DFT results

tetragonal BaO2, uniaxial [110] strain of +1.5% by HSE06 (remark: doubtful: two programs disagree under PBEsol) -> c-axis lattice parameter 6.838 Å; vs experimental value: unstrained BaO2 (I4/mmm): a = 3.807, c = 6.83 Å
scheelite-type VLuO4 (No. 88), (110) in-plane biaxial strain of -1.2% by r2SCAN -> c-axis lattice parameter 10.86 Å, ρ_calc 7.183 g/cm³, average nearest-neighbor distance 1.815 Å, shortest V–neighbor distance in the first coordination shell 1.716 Å, longest center-to-vertex distance in the V coordination polyhedron 1.729 Å, strain perpendicular to the (110) plane 1.169 %; vs experimental value: unstrained VLuO4 (zircon type, I41/amd): density 6.23 g/cm³